Calculated properties

AlCuS2 [Pna2_1, orthorhombic] was studied in PBEsol, with the gap widened to HSE06's, where its ion-clamped dielectric constant (E_g increased to the HSE06 value) equals 5.6 and its static dielectric constant ε_0 with a scissor correction to the HSE06 gap equals 7.5. Within PBEsol, with the gap widened to HSE06's, BeZn2HgSe4 [I-42m, tetragonal] (carriers: electrons) is found to have an ion-clamped dielectric constant (E_g increased to the HSE06 value) of 6.8 and a static dielectric constant ε_0 with a scissor correction to the HSE06 gap of 11.0. Cd2MgPrCsS5 [P3m1, trigonal] (carriers: electrons) was studied in PBEsol, with the gap widened to HSE06's (remark: 4f levels left out), where its ion-clamped dielectric constant (E_g increased to the HSE06 value) equals 4.7 and its static dielectric constant ε_0 with a scissor correction to the HSE06 gap equals 11.1. Within PBEsol, with the gap widened to HSE06's, CuMg2AlSe4 [I-42m] is found to have an ion-clamped dielectric constant (E_g increased to the HSE06 value) of 5.1 and a static dielectric constant ε_0 with a scissor correction to the HSE06 gap of 7.4. ScTeBr [Pmmn, orthorhombic] (carriers: electrons) was studied in PBEsol, with the gap widened to HSE06's, where its ion-clamped dielectric constant (E_g increased to the HSE06 value) equals 7.0 and its static dielectric constant ε_0 with a scissor correction to the HSE06 gap equals 17.6. Be3ZnSe4 [P-4m2, tetragonal] (carriers: holes) was studied in PBEsol, with the gap widened to HSE06's, where its ion-clamped dielectric constant (E_g increased to the HSE06 value) equals 5.7 and its static dielectric constant ε_0 with a scissor correction to the HSE06 gap equals 7.9. B3 BeTe (carriers: holes) was studied in PBEsol, with the gap widened to HSE06's, where its ion-clamped dielectric constant (E_g increased to the HSE06 value) equals 6.7 and its static dielectric constant ε_0 with a scissor correction to the HSE06 gap equals 7.9. ordered In0.5Al1.5O3 [R3, rhombohedral] (carriers: electrons) was studied in PBEsol, with the gap widened to HSE06's, where its ion-clamped dielectric constant (E_g increased to the HSE06 value) equals 3.3 and its static dielectric constant ε_0 with a scissor correction to the HSE06 gap equals 11.1. AlBP2 [I-42d, tetragonal] (carriers: electrons) was studied in PBEsol, with the gap widened to HSE06's, where its ion-clamped dielectric constant (E_g increased to the HSE06 value) equals 8.9 and its static dielectric constant ε_0 with a scissor correction to the HSE06 gap equals 10.0. Within PBEsol, with the gap widened to HSE06's, AlZn2CuSe4 [I-42m, tetragonal] (carriers: electrons) is found to have an ion-clamped dielectric constant (E_g increased to the HSE06 value) of 6.3 and a static dielectric constant ε_0 with a scissor correction to the HSE06 gap of 8.9. Within PBEsol, with the gap widened to HSE06's, ordered AgGa0.5Al0.5O2 [P-3m1, trigonal] is found to have an ion-clamped dielectric constant (E_g increased to the HSE06 value) of 5.2 and a static dielectric constant ε_0 with a scissor correction to the HSE06 gap of 10.1. Within PBEsol, with the gap widened to HSE06's, Y2TeS2 [Immm, orthorhombic] (carriers: holes) is found to have an ion-clamped dielectric constant (E_g increased to the HSE06 value) of 6.1 and a static dielectric constant ε_0 with a scissor correction to the HSE06 gap of 14.6. ordered Cd0.5Zn0.5Te [P-4m2, tetragonal] (carriers: holes) was studied in PBEsol, with the gap widened to HSE06's, where its ion-clamped dielectric constant (E_g increased to the HSE06 value) equals 7.3 and its static dielectric constant ε_0 with a scissor correction to the HSE06 gap equals 10.1. Bi2TeSe2 [P-3m1, trigonal] (carriers: holes) was studied in PBEsol, with the gap widened to HSE06's, where its ion-clamped dielectric constant (E_g increased to the HSE06 value) equals 17.1 and its static dielectric constant ε_0 with a scissor correction to the HSE06 gap equals 63.7. WMoTe4 [P-6m2] (carriers: holes) was studied in PBEsol, with the gap widened to HSE06's, where its ion-clamped dielectric constant (E_g increased to the HSE06 value) equals 16.3 and its static dielectric constant ε_0 with a scissor correction to the HSE06 gap equals 17.5. Ag2BaO2 [I4_1/amd, tetragonal] (carriers: electrons) was studied in PBEsol, with the gap widened to HSE06's, where its ion-clamped dielectric constant (E_g increased to the HSE06 value) equals 5.1 and its static dielectric constant ε_0 with a scissor correction to the HSE06 gap equals 19.3. PrS2H2Br [P2_1/m, monoclinic] was studied in PBEsol, with the gap widened to HSE06's (remark: 4f levels left out), where its ion-clamped dielectric constant (E_g increased to the HSE06 value) equals 4.3 and its static dielectric constant ε_0 with a scissor correction to the HSE06 gap equals 8.0. Within PBEsol, with the gap widened to HSE06's, Ga4TeSe3 [P3m1] (carriers: holes) is found to have an ion-clamped dielectric constant (E_g increased to the HSE06 value) of 7.2 and a static dielectric constant ε_0 with a scissor correction to the HSE06 gap of 9.2. Within PBEsol, with the gap widened to HSE06's, LaTlS2 [R-3m, rhombohedral] (carriers: holes) is found to have an ion-clamped dielectric constant (E_g increased to the HSE06 value) of 6.3 and a static dielectric constant ε_0 with a scissor correction to the HSE06 gap of 24.1. Within PBEsol, with the gap widened to HSE06's, InGeS [P-3m1, trigonal] (carriers: holes) is found to have an ion-clamped dielectric constant (E_g increased to the HSE06 value) of 8.7 and a static dielectric constant ε_0 with a scissor correction to the HSE06 gap of 10.8. Within PBEsol, with the gap widened to HSE06's, WBSe2S [P3m1, trigonal] (carriers: holes) is found to have an ion-clamped dielectric constant (E_g increased to the HSE06 value) of 10.1 and a static dielectric constant ε_0 with a scissor correction to the HSE06 gap of 10.3. chalcopyrite ZnSiSb2 (carriers: electrons) was studied in PBEsol, with the gap widened to HSE06's, where its ion-clamped dielectric constant (E_g increased to the HSE06 value) equals 13.9 and its static dielectric constant ε_0 with a scissor correction to the HSE06 gap equals 14.7. Within PBEsol, with the gap widened to HSE06's, ZnSiN2 [I-42d] (carriers: holes) is found to have an ion-clamped dielectric constant (E_g increased to the HSE06 value) of 4.7 and a static dielectric constant ε_0 with a scissor correction to the HSE06 gap of 9.2. Al4C3 [P-3m1, trigonal] (carriers: electrons) was studied in PBEsol, with the gap widened to HSE06's, where its ion-clamped dielectric constant (E_g increased to the HSE06 value) equals 7.1 and its static dielectric constant ε_0 with a scissor correction to the HSE06 gap equals 15.0.